Calculated properties

According to DFT-PBEsol, tetragonal NaAgTe [P4/nmm, tetragonal] has an absolute ratio of negative- to positive-Grüneisen mode contributions to thermal expansion at 300 K (PBEsol) of 0.0 %.